Computed values

HSE06 predicts that BaAs₂O₆ (P6₃/mcm) has a magnetic moment of 0.00 μB/atom.
r2SCAN+D4 predicts that Hg5Bi2 (R-3m) has a magnetic moment of 0.00 μB/atom.
HSE06 gives the strontium lead tin oxide Sr₂PbSnO₆ (P2₁/c) a magnetic moment of 0.00 μB/atom.
r2SCAN gives the lead hafnium titanium oxide Pb₂HfTiO₆ (R3) a magnetic moment of 0.00 μB/atom.
HSE06 gives the silver gold protactinium nitride AgAuPa₂N₄ (R3̄m) a magnetic moment of 0.00 μB/atom.
r2SCAN predicts that the barium strontium indium selenide Ba₃Sr₂In₂Se₆ (R3̄m) has a magnetic moment of 0.00 μB/atom.
HSEsol gives tin hypothiodiphosphate (Cmc2₁) a magnetic moment of 0.00 μB/atom.
r2SCAN gives Ge₂AsO₆ (P4₂/mnm) a magnetic moment of 0.00 μB/atom.
r2SCAN+rVV10 predicts that CuAu-ordered InGaP2 (P-4m2) has a magnetic moment of 0.00 μB/atom.
r2SCANh predicts that In₃AsP₂ (Imm2) has a magnetic moment of 0.00 μB/atom.
r2SCAN predicts that Be₂SnGeP₄ (I4̄) has a magnetic moment of 0.00 μB/atom.
r2SCAN+U gives Y2MoO6 (P2/c) a magnetic moment of 0.00 μB/atom.
r2SCAN+rVV10 predicts that the lithium strontium beryllium silicide LiSrBeSi (Cmcm) has a magnetic moment of 0.00 μB/atom.
r2SCAN predicts that In₃SbO₆ (R3̄) has a magnetic moment of 0.00 μB/atom.
r2SCAN gives BeSi₂B₂ (Pnma) a magnetic moment of 0.00 μB/atom.
r2SCAN+rVV10 gives Ge₃W₄S₁₁ (P3̄) a magnetic moment of 0.00 μB/atom.
r2SCAN gives scandium(III) selenide (R3̄m) a magnetic moment of 0.00 μB/atom.
r2SCANh gives Fe2Mo3O8 (P63mc) a magnetic moment of 0.00 μB/atom.
HSEsol predicts that CdAlSiAs₃ (C222₁) has a magnetic moment of 0.00 μB/atom.
r2SCAN+rVV10 gives Be₃PoTe₂ (Cmc2₁) a magnetic moment of 0.00 μB/atom.
r2SCAN predicts that LiErMgWN4 (Pc) (remark: 4f moments left out) has a magnetic moment of 0.00 μB/atom.
r2SCANh predicts that CdZn₃Si₄As₈ (P4̄) has a magnetic moment of 0.00 μB/atom.
HSE06 gives carbon disulphide (I4̄2d) a magnetic moment of 0.00 μB/atom.
r2SCAN predicts that the tantalum niobium nitride Ta₂NbN₅ (Cmcm) has a magnetic moment of 0.00 μB/atom.